Calculated properties

ordered Ba₀.₈Ca₀.₂Se (space group R3̄m), [0001]–[11̄00] shear strain: +3.38%; DFT (PBEsol); ε(0): 13.9
Al₂Ga₃InN₆ (space group C222); DFT (PBEsol); ε(0): 10.3
F₈MgSrZn₂ (space group Cmmm), ε_biax = +2.4% in the (001) plane; r2SCAN+D4; ε(0): 9.8
KLuRuH6 (space group F-43m); r2SCAN meta-GGA; ε(0): 22.7
GaAl5P5As (space group Cm), +1% biaxial strain in the (001) plane; DFT (PBEsol); ε(0): 11.2
BrF₂K₃ (space group Immm), +3% [100] uniaxial strain; DFT (PBEsol); ε(0): 6.2
AgAuAlAsS4 (space group P1); r2SCAN meta-GGA; ε(0): 11.0
B₂S₆SiSr (space group P1); r2SCAN meta-GGA; ε(0): 11.5
CsGaBr3 (space group C2/m); r2SCAN meta-GGA; ε(0): 5.1
CsLuSe₂ (space group P6₃/mmc); r2SCAN meta-GGA; ε(0): 11.5
IrRbS₂ (space group R3̄m); DFT (PBEsol); ε(0): 11.3
gallium orthovanadate (space group F4̄3m); DFT (PBEsol); ε(0): 4.9
MgPb₂S₂Se (space group Immm); DFT (PBEsol) (remark: doubtful); ε(0): 63.9
ordered Al₀.₄Sc₀.₆N (space group C2/m); DFT (PBEsol); ε(0): 42.5
ordered AlP₀.₅As₀.₅ (space group P4̄m2), under 8 GPa pressure; DFT (PBEsol) (remark: doubtful); ε(0): 10.5
KLi2SbS4 (space group I-42m), +3% shear strain between [110] and [001]; DFT (PBEsol); ε(0): 8.0
Ag₂AlBS₄ (space group I4̄), +1.5% biaxial (001) strain at constant perpendicular cell length; r2SCAN meta-GGA; ε(0): 8.9
ordered MgS₀.₂Se₀.₈ (space group R3m); DFT (PBEsol); ε(0): 7.2
ordered LiIn₀.₅Ga₀.₅Se₂ (space group I4̄), +1% [001] uniaxial strain; DFT (PBEsol); ε(0): 8.9
FrInO₂ (space group I4̄2d), -2% [100] uniaxial strain; DFT (PBEsol); ε(0): 13.2
MgLi2SiTe4 (space group I-42m), +2% uniaxial strain along [100]; r2SCAN meta-GGA; ε(0): 7.8
ordered KCuS₀.₅Se₀.₅ (space group Amm2); DFT (PBEsol); ε(0): 8.9
Al₇AsP₆ (space group R3m); DFT (PBEsol); ε(0): 10.7
ordered Sr₀.₅Ca₀.₅W₀.₅Mo₀.₅O₄ (space group I4̄); DFT (PBEsol); ε(0): 10.9
O₆SbScZn₂ (space group R3), +1.2% [0001] uniaxial strain; DFT (PBEsol); ε(0): 20.3
Al₃As₅BGa (space group Imm2); DFT (PBEsol) (remark: doubtful); ε(0): 13.1
AsMgSbSr₂ (space group Cmc2₁); DFT (PBEsol) (remark: doubtful); ε(0): 15.8
Ca₆HfS₈ (space group Fm3̄m); r2SCAN+D3(BJ); ε(0): 10.9
Ag₂CaS₄Sn (space group I4̄2m); DFT (PBEsol) (remark: doubtful); ε(0): 9.7
Al₂As₄Ga₃InP₂ (space group P1); DFT (PBEsol) (remark: doubtful); ε(0): 13.7
LuRbS₂ (space group P6₃/mmc); DFT (PBEsol); ε(0): 12.0
CdLi₂S₄Sn (space group I4̄2m); r2SCAN meta-GGA; ε(0): 7.8